| Formula | Space group | Method | MLIP-relaxed volume (no DFT relaxation) [Å3/atom] | Formation energy from a machine-learning potential on its own relaxed structure without DFT relaxation [eV per atom] | Energy relative to competing phases from a machine-learning potential, on a geometry optimized with the potential but not with DFT [meV per atom] |
|---|---|---|---|---|---|
| Ca16BiSi7O31F | Pm, No. 6 | a learned potential, on a structure that the potential relaxed and DFT didn't | 13.92 | -3.340 | 28 |